Computed values

With DFT (r2SCAN), we obtain for orthorhombic Cu2S3Si (No. 36) an average phonon frequency of the Cu atoms of 119 1/cm, an average phonon frequency of the Si atoms of 365 1/cm and an average phonon frequency of the S atoms of 285 1/cm. With r²SCAN with spin–orbit coupling, we obtain for hole transport in monoclinic AlCdCuS3 (No. 8) (remark: The undoped crystal's own electrons and holes change the coefficient by 10 μV/K or more up to 10¹⁸ per cm³ at 900 K, and the second set's often at heavier doping and lower temperature too. Those values hang on the gap, and on giving electrons and holes the same relaxation time. r2SCAN usually makes a gap too narrow. HSE06 gives these bands a gap of 1.93 eV) a Seebeck coefficient (1e+18 cm⁻³ doping, 600 K) of 678 μV/K, a Seebeck coefficient (1e+19 cm⁻³ doping, 600 K) of 480 μV/K, a Seebeck coefficient (1e+20 cm⁻³ doping, 600 K) of 282 μV/K and a Seebeck coefficient (1e+21 cm⁻³ doping, 600 K) of 95 μV/K.